Calculated properties

host In-O bond close to the interface of an amorphous Al$_{2}$O$_{3}$ film on amorphous InGaZnO$_{4}$, 3.3 Å into the amorphous InGaZnO4 from interface 2, total charge 0, reaction: In-O + NH3 → In-NH2 + H-O | r2SCAN (remark: one path at one site in one model; only H's modes are counted; not checked against measurements) | zero-point correction to the forward barrier (with hydrogen): -0.059 eV | zero-point correction to the forward barrier (with deuterium): -0.042 eV | zero-point correction to the reverse barrier (with hydrogen): -0.014 eV | zero-point correction to the reverse barrier (with deuterium): -0.010 eV | zero-point correction to the reaction energy (with hydrogen): -0.045 eV | zero-point correction to the reaction energy (with deuterium): -0.032 eV
a Si dangling bond (backed by three O) near the interface of nitrided SiO2 on Si(110), 6.1 Å into the amorphous SiO2 from interface 1, total charge 0, reaction: Si• + H2 → Si-H + H | r2SCAN (remark: one path at one site in one model; only H's modes are counted; the same calculation in HSE06 missed its lab check) | zero-point correction to the forward barrier (with hydrogen): -0.115 eV | zero-point correction to the forward barrier (with deuterium): -0.081 eV | zero-point correction to the reverse barrier (with hydrogen): -0.059 eV | zero-point correction to the reverse barrier (with deuterium): -0.042 eV | zero-point correction to the reaction energy (with hydrogen): -0.056 eV | zero-point correction to the reaction energy (with deuterium): -0.040 eV
N dangling bond (backed by two Si) near the interface of Si$_{3}$N$_{4}$ on Si(001), 3.5 Å into the amorphous Si3N4 from interface 2, total charge 0, reaction: N• + H2 → N-H + H | r2SCAN (remark: one path at one site in one model; the released atom ends up bonded, not free; only H's modes are counted; not checked against measurements) | zero-point correction to the forward barrier (with hydrogen): -0.082 eV | zero-point correction to the forward barrier (with deuterium): -0.058 eV | zero-point correction to the reverse barrier (with hydrogen): -0.240 eV | zero-point correction to the reverse barrier (with deuterium): -0.170 eV | zero-point correction to the reaction energy (with hydrogen): 0.157 eV | zero-point correction to the reaction energy (with deuterium): 0.111 eV
Si dangling bond with two N and one O back bonds near the Si(001)/Si$_{2}$N$_{2}$O interface, 3.5 Å into the amorphous Si2N2O from interface 1, total charge 0, reaction: Si• + HF → Si-F + H | r2SCAN (remark: one path at one site in one model; the released atom ends up bonded, not free; an end point may not be fully relaxed; only H's modes are counted; not checked against measurements) | zero-point correction to the forward barrier (with hydrogen): -0.169 eV | zero-point correction to the forward barrier (with deuterium): -0.119 eV | zero-point correction to the reverse barrier (with hydrogen): -0.027 eV | zero-point correction to the reverse barrier (with deuterium): -0.019 eV | zero-point correction to the reaction energy (with hydrogen): -0.142 eV | zero-point correction to the reaction energy (with deuterium): -0.101 eV
an N dangling bond (backed by two Si and one Ga) near the interface of Si3N4 on the polar faces of Al0.25Ga0.75N, 1.4 Å into the amorphous Si3N4 from interface 1, the metal face, (0001), of Al0.25Ga0.75N against Si3N4, total charge +1, reaction: N-H + H on an anion → bare N + H2 | r2SCAN (remark: one path at one site in one model; a lower spin state wasn't relaxed; only H's modes are counted; not checked against measurements) | zero-point correction to the forward barrier (with hydrogen): -0.261 eV | zero-point correction to the forward barrier (with deuterium): -0.185 eV | zero-point correction to the reverse barrier (with hydrogen): -0.025 eV | zero-point correction to the reverse barrier (with deuterium): -0.018 eV | zero-point correction to the reaction energy (with hydrogen): -0.236 eV | zero-point correction to the reaction energy (with deuterium): -0.167 eV
an As dangling bond (backed by two Ga and one As) near the interface of Al2O3 on As-terminated GaAs(001), 1.2 Å into the GaAs from interface 1, the upper As-terminated (001) face of GaAs against Al2O3, total charge 0, reaction: As• + H2 → As-H + H | r2SCAN (remark: one path at one site in one model; a route with other bond changes is lower; the released atom ends up bonded, not free; only H's modes are counted; not checked against measurements) | zero-point correction to the forward barrier (with hydrogen): -0.093 eV | zero-point correction to the forward barrier (with deuterium): -0.066 eV | zero-point correction to the reverse barrier (with hydrogen): -0.079 eV | zero-point correction to the reverse barrier (with deuterium): -0.056 eV | zero-point correction to the reaction energy (with hydrogen): -0.014 eV | zero-point correction to the reaction energy (with deuterium): -0.010 eV
V_O defect in the interface region of a-HfO$_{2}$ on a-InGaZnO$_{4}$, 6.7 Å into the amorphous InGaZnO4 from interface 2, total charge 0, reaction: the O vacancy + H2 → 2 H on its cations | r2SCAN (remark: one path at one site in one model; may include a change elsewhere in the stack; the reactants have a lower arrangement; the products have a lower arrangement; only H's modes are counted; not checked against measurements) | zero-point correction to the forward barrier (with hydrogen): -0.082 eV | zero-point correction to the forward barrier (with deuterium): -0.058 eV | zero-point correction to the reverse barrier (with hydrogen): -0.093 eV | zero-point correction to the reverse barrier (with deuterium): -0.066 eV | zero-point correction to the reaction energy (with hydrogen): 0.011 eV | zero-point correction to the reaction energy (with deuterium): 0.008 eV
vacant N site near the interface of Si$_{3}$N$_{4}$ on both polar faces of GaN, 3.4 Å into the amorphous Si3N4 from interface 1, the Ga face, (0001), of GaN against Si3N4, total charge +1, reaction: the N vacancy + H2 → 2 H on its cations | r2SCAN (remark: one path at one site in one model; only H's modes are counted; not checked against measurements) | zero-point correction to the forward barrier (with hydrogen): 0.006 eV | zero-point correction to the forward barrier (with deuterium): 0.004 eV | zero-point correction to the reverse barrier (with hydrogen): -0.056 eV | zero-point correction to the reverse barrier (with deuterium): -0.040 eV | zero-point correction to the reaction energy (with hydrogen): 0.062 eV | zero-point correction to the reaction energy (with deuterium): 0.044 eV